[BOF2(OH)]2− in water, singlet tetrahedral complex | ωB97M-V/SMD//B3LYP-D4 with no outer waters | Wiberg bond order from B to F: 0.58 | Wiberg bond order from B to oxo: 1.19 | Wiberg bond order from B to hydroxide: 0.73